Crystal	Symmetry	Functional	Interband ε2 (3 eV)	Interband ε2 (5 eV)
orthorhombic Y₂Pd₄Zn₃	#64	DFT (r2SCAN)	12	6.3